DFT results

| crystal | space group | system | method | mean surface energy γ [J/m2] | half the trace of the mean surface stress tensor (tensile positive) [N/m] |
|---|---|---|---|---|---|
| Sc2VIr5B2 | P4/mbm | (110) surface, ending in 2 V over ScIr2 and, on the other side, ending in ScIr2 over B | DFT-r2SCAN | 2.64 | 4.8 |